Simulation summary

Q: What does r2SCAN+SOC give for a (010)-oriented orthorhombic Ca2YAu3 surface (#65) (22.8 Å slab)?
A: The E_surf is 0.72 J m⁻².